Computed values

At the LDA level, a bilayer of H-MoSeTe (Se-Mo-Te from the bottom) in AbA AcA stacking (sites lettered from the bottom, anions in capitals) (remark: not checked against measurements) shows a total energy relative to the AbA BaB configuration of 90.88 meV per unit cell, an interlayer distance between facing atomic planes of 3.900 Å and an electrostatic potential jump from the vacuum below to the vacuum above of 1299.0 mV. At the LDA level, a bilayer of H-WSeTe (Se-W-Te from the bottom) on H-WSeTe (Te-W-Se from the bottom) midway between AbA BaB and AbA CbC stacking (sites lettered from the bottom, anions in capitals) (remark: not checked against measurements) shows a total energy relative to the AbA BaB configuration of 27.85 meV per unit cell and an interlayer distance between facing atomic planes of 3.166 Å.